First-principles data

Formula & Space group & Method & Calculated E$_{g}$ (direct) [eV] \\
\hline
W$_{2}$HfS$_{4}$Se$_{2}$ & Cm, monoclinic & PBE+D3(BJ) & 0.328 \\